First-principles data

[r2SCAN on HSE06 geometries] 4H-SiC, scandium–vacancy defect pair (Sc_{Si}–V_{C}), 4H polytype, charge -2, spin 1/2, on the hexagonal site of C and the quasi-cubic site of Si, about Cs symmetry, nucleus: Si with 3 C at 1.91 to 1.92 Å, 2.67 Å from the atom with the most spin (remark: the isotropic part lacks core polarization): isotropic ²⁹Si hyperfine parameter A_iso = 27.9 MHz, axial component b of the ²⁹Si hyperfine tensor (A∥ = a + 2b) = 1.24 MHz
[PBEsol on HSE06 geometries] diamond cubic Si, sulfur–nitrogen defect pair (S_{Si}–N_{i}), charge 0, spin 1/2, about Cs symmetry, nucleus: Si with 1 S at 2.34 Å and 3 Si at 2.34 to 2.36 Å, with the most spin, mean of 2 alike (remark: the cell is far too small for this state; the isotropic part lacks core polarization): isotropic ²⁹Si hyperfine parameter A_iso = -31.0 MHz, axial component b of the ²⁹Si hyperfine tensor (A∥ = a + 2b) = -6.40 MHz